First-principles data

DFT-r2SCAN predicts that NdZnSbO [P4/nmm] has an average volume per atom of 21 A^3/atom. at 532 nm, r2SCAN carried to HSE06's gap by Miller's rule predicts that BF6HgLi [P1, No. 1] (wavelength: 532) has an effective nonlinear coefficient d_eff at 532 nm in the optimum phase-matching direction of 0.28 pm/V, a phase-matched figure of merit d_eff²/n³ at 532 nm of 0.03 pm²/V², an orientationally averaged second-order non-linear coefficient d for a 532 nm pump of 0.26 pm/V and a d_max at 532 nm for E(2ω) ∥ E(ω) of 0.39 pm/V. DFT-r2SCAN gives AuBa2O6Y [Fm-3m, No. 225] a m*_DOS,e of 4.67 m_e, an effective electron mass m_n* in the direction of lowest mass of 0.56 m_e, a maximum directional electron effective mass of 0.56 m_e, a vertical energy gap from the conduction band edge to the next band up of 0.13 eV, a DOS effective mass m_d* for holes of 14.22 m_e and an effective hole mass m_h* along the direction of smallest mass of 4.69 m_e. DFT-r2SCAN predicts that CaTe4Y3 [Pm-3m, No. 221] has a density ρ of 5.69 g cm⁻³, an energy above the lowest-energy combination of other phases of 33 meV atom⁻¹, a cohesion energy of 4.55 eV per atom and an electronic DOS g(E_F) of 0.50 per eV per atom.